CaZnO2 (R-3m) by r2SCAN+D4 (remark: doubtful: it includes the strain energy of another functional's geometry) → formation energy per atom -2.29 eV/atom
AuV5 (Cmmm, No. 65) by SevenNet-0 (machine-learned potential) → formation energy per atom -0.02 eV/atom
V2Tl (I4/mmm) by RPA@r2SCAN → formation energy per atom 0.20 eV/atom
AlB3P3As (Pm, No. 6) by PBEsol → formation energy per atom -0.15 eV/atom